Calculations on Si-site As paired with interstitial C in 4H-silicon carbide (4H polytype, charge 0, Cs symmetry, local vibrational mode: the highest of 2, mainly a stretch of C-C) with r²SCAN yield a fractional contribution of the defect's carbon atom to the kinetic energy of the mode of 0.56, a fractional contribution to the mode kinetic energy from one C neighbor 1.40 Å from the defect's C of 0.42 and an angle between the c axis and the displacement of the defect C atom of 53 degrees.